Computed values

## Ni$_{3}$TeO$_{6}$ in #146, (0001) in-plane biaxial strain of -2%
DFT-r2SCAN results
relative change in the (0001) interplanar spacing: 1.857 %

## Sc3In2N5 in R-3m, -1.5% biaxial strain in the (0001) plane
DFT-PBEsol results
relative change in the (0001) interplanar spacing: 0.827 %

## ferroelectric TaLiO$_{3}$, (0001) in-plane biaxial strain of +2.25%
DFT-PBEsol results
relative change in the (0001) interplanar spacing: -1.310 %

## ZnMg$_{2}$O$_{3}$ in #164, (0001) in-plane biaxial strain of +1.2%
DFT-r2SCAN results
relative change in the (0001) interplanar spacing: -0.593 %

## PbGe2Se3 in P-3m1, +1.6% biaxial strain in the (0001) plane
DFT-PBE results
relative change in the (0001) interplanar spacing: -1.348 %

## MoWS$_{2}$Se$_{2}$ in #187, (0001) in-plane biaxial strain of +1%
PBE+D3(BJ) results
relative change in the (0001) interplanar spacing: -0.345 %

## NbMg$_{14}$Ca in #187, (0001) in-plane biaxial strain of -0.8%
DFT-PBEsol results
relative change in the (0001) interplanar spacing: 0.324 %

## wurtzite CdTe, (0001) in-plane biaxial strain of -3%
DFT-PBE results
relative change in the (0001) interplanar spacing: 2.257 %

## Nb$_{2}$S$_{2}$TeSe in #160, (0001) in-plane biaxial strain of +0.75%
PBE+D3(BJ) results
relative change in the (0001) interplanar spacing: -0.172 %

## Rh6PbGe in P-6m2, +2.4% biaxial strain in the (0001) plane
DFT-PBE results
relative change in the (0001) interplanar spacing: -1.940 %

## InAl$_{2}$N$_{3}$ in #164, (0001) in-plane biaxial strain of -1%
DFT-PBE results
relative change in the (0001) interplanar spacing: 0.297 %

## Fe$_{2}$Y in #194, (0001) in-plane biaxial strain of +1.5%
DFT-PBEsol results
relative change in the (0001) interplanar spacing: -1.195 %

## TcN in #194, (0001) in-plane biaxial strain of +1.2%
DFT-PBE results
relative change in the (0001) interplanar spacing: -1.278 %

## Ta$_{2}$Ba$_{4}$O$_{9}$ in #176, (0001) in-plane biaxial strain of -1.2%
DFT-PBEsol results
relative change in the (0001) interplanar spacing: 1.269 %

## Co$_{8}$NbTa$_{3}$ in #160, (0001) in-plane biaxial strain of -1.5%
DFT-PBE results
relative change in the (0001) interplanar spacing: 1.126 %

## Sn$_{3}$C$_{2}$Ge in #186, (0001) in-plane biaxial strain of -1.5%
DFT-r2SCAN results
relative change in the (0001) interplanar spacing: 0.657 %